We ran r2SCAN on CuCsH<sub>2</sub> [Immm, orthorhombic] and found that its net spin moment is 0.00 μ_B/atom. When Mn<sub>2</sub>GeO<sub>4</sub> [Pbam, orthorhombic] is calculated with r²SCAN+U, the formation energy is -1.99 eV per atom. When HfTaVO6 [P42nm] is calculated with PBE, the formation energy is -2.85 eV per atom. We ran r2SCAN on YNi4Hg [F-43m] and found that its formation energy is -0.30 eV per atom.